Calculated properties

ScSn2BiO6 (space group Imm2), -3% biaxial strain in the (001) plane by DFT-PBE => harmonic mean of the directional hole effective masses 0.915 m_0, E_strain 15.63 meV/atom, average in-plane stress (σxx + σyy)/2 (tensile > 0) -5.192 GPa
Sc2YAl2N5 (space group C2/m, monoclinic) by rev-vdW-DF2 => calculated minimum direct band gap 1.550 eV